Sc7Sn3N2 in No. 139 / r2SCAN / elastic constant C11 200 GPa / elastic constant C12 49.8 GPa / elastic constant C13 46.6 GPa / elastic constant C33 191 GPa / elastic constant C44 35.9 GPa / elastic constant C66 76.4 GPa
Fe3Al2Ge in No. 194 / r2SCAN / elastic constant C11 266 GPa / elastic constant C12 96.4 GPa / elastic constant C13 66.1 GPa / elastic constant C33 299 GPa / elastic constant C44 53.9 GPa
Ba2AuZn3Ge4 in No. 115 / r2SCAN / elastic constant C11 99.0 GPa / elastic constant C12 40.1 GPa / elastic constant C13 46.9 GPa / elastic constant C33 102 GPa / elastic constant C44 43.8 GPa / elastic constant C66 33.6 GPa
La3IrPt in No. 12 / r2SCAN / elastic constant C44 19.9 GPa / elastic constant C55 17.2 GPa / elastic constant C66 19.2 GPa / elastic constant C15 1.0 GPa / elastic constant C25 1.5 GPa / elastic constant C35 -6.4 GPa